Relaxed structures from a DFT study of COOH adsorbed on Mo(321) precovered with 3.6 N(CH3)2 per nm²

They can include metastable forms and reference structures, such as a clean host or a free molecule. Learned potentials proposed many of the starting structures, and made any amorphous part.

A slab (C9H25Mo66N4O2), relaxed in rev-vdW-DF2 with the first 30 atoms held:
106
Lattice="9.9571 0 0 -1.9914 11.1768 0 0 0 25" pbc="T T F"
Mo 0 0 6
Mo 7.966 1.863 6
Mo 5.974 3.726 6
Mo 3.983 5.588 6
Mo 1.991 7.451 6
Mo 0 9.314 6
Mo 2.987 0.532 6.841
Mo 0.996 2.395 6.841
Mo 8.961 4.258 6.841
Mo 6.97 6.121 6.841
Mo 4.978 7.983 6.841
Mo 2.987 9.846 6.841
Mo 5.974 1.065 7.683
Mo 3.983 2.927 7.683
Mo 1.991 4.79 7.683
Mo 0 6.653 7.683
Mo 7.966 8.516 7.683
Mo 5.974 10.379 7.683
Mo 8.961 1.597 8.525
Mo 6.97 3.46 8.525
Mo 4.978 5.322 8.525
Mo 2.987 7.185 8.525
Mo 0.996 9.048 8.525
Mo -0.996 10.911 8.525
Mo 3.983 0.266 9.366
Mo 1.991 2.129 9.366
Mo 0 3.992 9.366
Mo 7.966 5.854 9.366
Mo 5.974 7.717 9.366
Mo 3.983 9.58 9.366
Mo 6.985 0.817 10.214
Mo 4.982 2.664 10.22
Mo 3.003 4.536 10.223
Mo 1.009 6.395 10.228
Mo -0.979 8.255 10.229
Mo 6.997 10.128 10.207
Mo 7.972 3.182 10.99
Mo 0.038 1.317 11.071
Mo 6.017 5.036 11.072
Mo 4.019 6.894 11.055
Mo 2.022 8.755 11.061
Mo 0.042 10.632 11.084
Mo 0.994 3.745 11.846
Mo 4.984 9.331 11.803
Mo 4.993 0.017 11.909
Mo 3.001 1.89 11.892
Mo 8.955 5.599 11.916
Mo 6.968 7.486 11.869
Mo 7.971 0.489 12.756
Mo 5.969 2.373 12.794
Mo 3.998 4.209 12.768
Mo 1.968 6.046 12.799
Mo -0.02 7.932 12.809
Mo 7.968 9.799 12.783
Mo 5.001 6.717 13.44
Mo 2.989 8.553 13.428
Mo 1.054 1.124 13.488
Mo 8.981 2.958 13.478
Mo 6.986 4.889 13.464
Mo 0.997 10.434 13.463
Mo 5.979 9.047 14.285
Mo 4.003 10.823 14.261
Mo 2.026 3.38 14.367
Mo -0.016 5.289 14.374
Mo 4.055 1.601 14.46
Mo 7.968 7.196 14.489
C -0.232 2.853 15.453
H 4.609 4.5 15.755
O 0.566 3.838 15.912
H 0.845 7.812 15.914
N 5.21 0.518 16.027
H 8.853 1.297 16.026
N 3.292 2.858 16.037
N -0.722 6.388 16.056
N 6.904 8.346 16.062
H 6.591 2.117 16.212
H -1.582 9.874 16.16
H 1.807 10.138 16.354
O 9.413 1.982 16.456
H 5.492 6.812 16.479
C 4.007 4.041 16.553
H 7.696 5.069 16.695
C 0.353 7.188 16.673
H 2.129 1.269 16.836
C 6.135 1.331 16.83
C 7.621 9.397 16.804
H 3.287 4.794 16.932
C 2.586 10.689 16.902
C 5.945 7.687 16.969
C 8.551 5.625 17.112
H 1.11 6.519 17.129
C 2.632 2.188 17.169
H 6.922 10.177 17.166
H 6.941 0.699 17.256
H 5.132 8.381 17.255
H 3.337 9.957 17.26
H 4.671 3.761 17.392
H -0.045 7.837 17.475
H 1.873 2.846 17.626
H -0.716 4.899 17.576
H 5.613 1.803 17.683
H 8.12 8.971 17.695
H 2.131 11.158 17.791
H 3.374 1.936 17.945
H 8.187 6.302 17.902
H 6.441 7.357 17.9

A slab (C9H25Mo66N4O2), relaxed in rev-vdW-DF2 with the first 30 atoms held:
106
Lattice="9.9571 0 0 -1.9914 11.1768 0 0 0 25" pbc="T T F"
Mo 0 0 6
Mo 7.966 1.863 6
Mo 5.974 3.726 6
Mo 3.983 5.588 6
Mo 1.991 7.451 6
Mo 0 9.314 6
Mo 2.987 0.532 6.841
Mo 0.996 2.395 6.841
Mo 8.961 4.258 6.841
Mo 6.97 6.121 6.841
Mo 4.978 7.983 6.841
Mo 2.987 9.846 6.841
Mo 5.974 1.065 7.683
Mo 3.983 2.927 7.683
Mo 1.991 4.79 7.683
Mo 0 6.653 7.683
Mo 7.966 8.516 7.683
Mo 5.974 10.379 7.683
Mo 8.961 1.597 8.525
Mo 6.97 3.46 8.525
Mo 4.978 5.322 8.525
Mo 2.987 7.185 8.525
Mo 0.996 9.048 8.525
Mo -0.996 10.911 8.525
Mo 3.983 0.266 9.366
Mo 1.991 2.129 9.366
Mo 0 3.992 9.366
Mo 7.966 5.854 9.366
Mo 5.974 7.717 9.366
Mo 3.983 9.58 9.366
Mo 6.985 0.817 10.214
Mo 4.982 2.664 10.22
Mo 3.003 4.536 10.223
Mo 1.009 6.394 10.228
Mo -0.98 8.255 10.229
Mo 6.997 10.128 10.207
Mo 7.972 3.181 10.99
Mo 0.038 1.316 11.07
Mo 6.017 5.036 11.072
Mo 4.019 6.894 11.055
Mo 2.022 8.755 11.06
Mo 0.042 10.632 11.084
Mo 0.994 3.745 11.846
Mo 4.984 9.331 11.803
Mo 4.993 0.017 11.909
Mo 3.001 1.889 11.892
Mo 8.954 5.599 11.917
Mo 6.968 7.485 11.869
Mo 7.971 0.488 12.756
Mo 5.969 2.372 12.795
Mo 3.998 4.208 12.768
Mo 1.968 6.045 12.799
Mo -0.021 7.931 12.81
Mo 7.967 9.799 12.782
Mo 5 6.717 13.441
Mo 2.988 8.551 13.428
Mo 1.054 1.124 13.488
Mo 8.981 2.958 13.479
Mo 6.986 4.888 13.463
Mo 0.995 10.433 13.462
Mo 5.978 9.047 14.285
Mo 4 10.82 14.261
Mo 2.026 3.38 14.366
Mo -0.017 5.288 14.374
Mo 4.054 1.601 14.46
Mo 7.969 7.197 14.49
C -0.234 2.858 15.456
H 4.621 4.498 15.749
O 0.568 3.839 15.913
H 0.838 7.803 15.931
N 5.194 0.506 16.028
H 8.841 1.308 16.032
N 3.297 2.863 16.036
N -0.73 6.379 16.058
N 6.914 8.357 16.061
H -1.572 9.885 16.143
H 6.589 2.091 16.229
H 1.766 10.144 16.337
O 9.405 1.992 16.461
C 4.019 4.042 16.549
H 5.51 6.82 16.497
H 7.685 5.056 16.682
C 0.344 7.173 16.684
H 2.123 1.284 16.84
C 6.123 1.304 16.84
C 7.634 9.412 16.793
H 3.305 4.799 16.931
C 2.554 10.677 16.891
C 5.959 7.703 16.976
C 8.537 5.609 17.106
H 1.099 6.501 17.136
C 2.635 2.199 17.171
H 3.292 9.929 17.242
H 6.937 10.195 17.153
H 6.92 0.662 17.267
H 5.142 8.397 17.254
H 4.686 3.758 17.386
H -0.057 7.815 17.49
H 1.884 2.863 17.63
H -0.732 4.881 17.57
H 5.6 1.777 17.693
H 8.137 8.993 17.685
H 2.105 11.145 17.785
H 3.379 1.941 17.945
H 8.169 6.283 17.898
H 6.457 7.388 17.911

A slab (C9H25Mo66N4O2), relaxed in rev-vdW-DF2 with the first 30 atoms held:
106
Lattice="9.9571 0 0 -1.9914 11.1768 0 0 0 25" pbc="T T F"
Mo 0 0 6
Mo 7.966 1.863 6
Mo 5.974 3.726 6
Mo 3.983 5.588 6
Mo 1.991 7.451 6
Mo 0 9.314 6
Mo 2.987 0.532 6.841
Mo 0.996 2.395 6.841
Mo 8.961 4.258 6.841
Mo 6.97 6.121 6.841
Mo 4.978 7.983 6.841
Mo 2.987 9.846 6.841
Mo 5.974 1.065 7.683
Mo 3.983 2.927 7.683
Mo 1.991 4.79 7.683
Mo 0 6.653 7.683
Mo 7.966 8.516 7.683
Mo 5.974 10.379 7.683
Mo 8.961 1.597 8.525
Mo 6.97 3.46 8.525
Mo 4.978 5.322 8.525
Mo 2.987 7.185 8.525
Mo 0.996 9.048 8.525
Mo -0.996 10.911 8.525
Mo 3.983 0.266 9.366
Mo 1.991 2.129 9.366
Mo 0 3.992 9.366
Mo 7.966 5.854 9.366
Mo 5.974 7.717 9.366
Mo 3.983 9.58 9.366
Mo 6.991 0.811 10.214
Mo 4.993 2.673 10.225
Mo 3.002 4.532 10.229
Mo 1.024 6.399 10.206
Mo -0.983 8.268 10.221
Mo 6.983 10.113 10.218
Mo 0.02 10.63 11.041
Mo 0.043 1.309 11.069
Mo 7.997 3.174 11.052
Mo 6.003 5.03 11.065
Mo 4.023 6.909 11.087
Mo 2.028 8.757 11.057
Mo 4.982 0.007 11.832
Mo -0.988 5.598 11.81
Mo 2.994 1.885 11.922
Mo 0.997 3.759 11.874
Mo 6.979 7.465 11.914
Mo 4.993 9.34 11.893
Mo -0.01 7.922 12.739
Mo 7.983 0.489 12.769
Mo 5.957 2.318 12.794
Mo 3.967 4.215 12.806
Mo 1.987 6.071 12.805
Mo 7.951 9.818 12.796
Mo 8.975 2.988 13.436
Mo 6.969 4.829 13.438
Mo 0.982 10.411 13.43
Mo 0.99 1.157 13.462
Mo 4.982 6.712 13.473
Mo 3.018 8.56 13.534
Mo 3.966 1.536 14.305
Mo 0.014 5.292 14.303
Mo 7.987 7.089 14.266
Mo 4.061 10.851 14.332
Mo 1.998 3.429 14.488
Mo 6.055 9.08 14.462
C 2.135 9.544 15.25
O 2.115 10.861 15.578
H 8.648 0.791 15.717
H 4.816 4.094 15.899
H 1.513 7.908 15.938
N 3.313 2.6 16.032
N 7.236 8.012 16.017
N 5.286 10.381 16.038
N 0.872 4.481 16.08
H -1.263 9.553 16.127
H 9.337 2.989 16.33
H 2.402 5.924 16.346
O 1.669 8.807 16.307
H 5.777 6.516 16.415
C 8.043 0.365 16.53
C 4.367 3.429 16.65
H 1.831 1.218 16.674
C 8.208 8.814 16.779
H 7.361 1.153 16.909
C -0.109 3.766 16.917
C 1.594 5.447 16.921
C 6.584 7.057 16.932
H 4.15 8.803 16.897
C 2.671 1.797 17.086
H 5.166 2.785 17.067
H -0.961 8.167 17.212
C 4.611 9.755 17.186
H 9.081 4.465 17.306
H 0.911 6.228 17.313
H 7.315 6.313 17.305
H 8.711 0.068 17.361
H 3.391 1.084 17.527
H 3.959 4.035 17.48
H 7.713 9.338 17.618
H 3.814 10.412 17.584
H 0.38 3.288 17.785
H 2.038 4.943 17.801
H 6.159 7.575 17.811
H 2.297 2.449 17.895
H 5.333 9.575 18.001
